Computed values

Task: estimate the rMS-RPBEl result for In<sub>3</sub>Ra<sub>2</sub>BaSi<sub>3</sub>H<sub>3</sub> (space group R3).
Answer: harmonic mean of the directional hole effective masses 0.105 m0

Q: What does rev-vdW-DF2 give for NbSBr<sub>2</sub> (space group C2) (remark: doubtful)?
A: The harmonic mean of the directional hole effective masses is 7.228 m0.

Q: What does DFT-r2SCAN give for Zn<sub>2</sub>HgBe<sub>2</sub>Se<sub>5</sub> (space group R3m) (+1.5% uniaxial deformation along [11-20])?
A: The harmonic mean of the directional hole effective masses is 0.477 m0, the E<sub>strained</sub> − E<sub>unstrained</sub> is 1.080 meV atom⁻¹ and the uniaxial stress (+ tensile, − compressive) is 1.100 GPa.

Task: estimate the vdW-DF3-opt2 result for AlInNa<sub>2</sub>Te<sub>4</sub> (space group I-4).
Answer: harmonic mean of the directional hole effective masses 0.442 m0

Q: What does DFT-r2SCAN give for AlInSc<sub>3</sub>N<sub>5</sub> (space group R3m) (+1.5% (10-10) biaxial strain, out-of-plane dimension fixed)?
A: The harmonic mean of the directional hole effective masses is 0.584 m0, the E<sub>strained</sub> − E<sub>unstrained</sub> is 7.489 meV atom⁻¹ and the average of the two in-plane principal stresses (tension taken as positive) is 7.414 GPa.

Task: estimate the DFT (LDA) result for cadmium metagermanate (CdGeO<sub>3</sub>) (space group R-3c) (external pressure of 20 GPa).
Answer: harmonic mean of the directional hole effective masses 1.847 m0

Task: estimate the BLYP result for HfCa<sub>2</sub>O<sub>4</sub> (space group I4/mmm).
Answer: harmonic mean of the directional hole effective masses 1.436 m0

Task: estimate the MGGAC result for indium orthoniobate (InNbO<sub>4</sub>) (space group P2/c) ((001) in-plane biaxial strain of -2%) (remark: doubtful).
Answer: harmonic mean of the directional hole effective masses 2.001 m0

Q: What does rev-vdW-DF2 give for Mo<sub>2</sub>W<sub>2</sub>SeTe<sub>7</sub> (space group P3m1)?
A: The harmonic mean of the directional hole effective masses is 1.588 m0.

Q: What does DFT-r2SCAN give for Ba3WO6 (space group Fm-3m) (at 5 GPa) (remark: doubtful)?
A: The harmonic mean of the directional hole effective masses is 0.843 m0.

Q: What does DFT (LDA) give for Pb<sub>3</sub>MgS<sub>4</sub> (space group C2/m) ((001) in-plane biaxial strain of +1%)?
A: The harmonic mean of the directional hole effective masses is 0.231 m0.

Task: estimate the DFT-r2SCAN result for Nb<sub>13</sub>LiO<sub>33</sub> (space group C2/m).
Answer: harmonic mean of the directional hole effective masses 7.941 m0

Task: estimate the r²SCAN+D3(BJ) result for C<sub>12</sub>H<sub>9</sub>NOS<sub>2</sub> (space group P2<sub>1</sub>/c) (external pressure of 2 GPa).
Answer: harmonic mean of the directional hole effective masses 1.461 m0

Q: What does DFT-PBEsol give for BiTaNa<sub>2</sub>O<sub>6</sub> (space group R3)?
A: The harmonic mean of the directional hole effective masses is 3.748 m0.

Q: What does optPBE-vdW give for ZrHfSeS<sub>5</sub> (space group Pm)?
A: The harmonic mean of the directional hole effective masses is 0.693 m0.

Q: What does r²SCAN+rVV10 give for Sn<sub>3</sub>Hf<sub>2</sub>S<sub>4</sub>Se<sub>6</sub> (space group P3m1) ((0001) in-plane biaxial strain of +1.5%)?
A: The harmonic mean of the directional hole effective masses is 0.309 m0.